Simulation summary

According to SevenNet-l3i5 (machine-learned potential), NiCoGe2Si2 (R3m) has a formation energy per atom of -0.32 eV per atom.